| Formula | Space group | Functional | Remark | Result |
|---|---|---|---|---|
| cubic CuPbBi | F-43m | DFT (LDA) | - | average DOS within approximately ±0.2 eV of the Fermi level 0.343 states/eV per atom; mean magnitude of the group velocity on the Fermi surface 5.979 10⁵ m/s; isotropic shear modulus μ (Hill approximation) 15.80 GPa; Hill Young's modulus E<sub>H</sub> 44.04 GPa; elastic constant C<sub>11</sub> 123.9 GPa; elastic constant C<sub>12</sub> 41.86 GPa |
| monoclinic SnCd<sub>5</sub>S<sub>2</sub>Te<sub>4</sub> | Cm | PET-OMAD-S (machine-learned potential) | - | volume 25 Å³ per atom |
| orthorhombic GaAlS<sub>3</sub> | Cmc2<sub>1</sub> | rSCAN | doubtful: it includes the strain energy of another functional's geometry | ΔH<sub>f</sub> -1.0 eV/atom |
| orthorhombic Rb<sub>3</sub>CuI<sub>2</sub> | Immm | LDA+U | without LO-TO splitting | maximum zone-center phonon frequency (no LO-TO splitting) 96 1/cm |